{"formula": "trigonal Al1 H1 Si1 Sr1", "sg": "P3m1, No. 156", "case": "-2.25% biaxial strain in the (0001) plane", "xc": "DFT-PBE", "E_strained − E_unstrained [meV per atom]": 10.77, "average in-plane normal stress (+ tensile, − compressive) [GPa]": -4.124}